DFT results

* Cs₂PoBrCl₅ (I4mm): DFT-PBEsol electron effective mass 0.58 m_0
* MgYScPt₂ intermetallic (I-4m2): SevenNet-0 (machine-learned potential) (remark: without LO-TO splitting) highest Γ-point phonon frequency 289 1/cm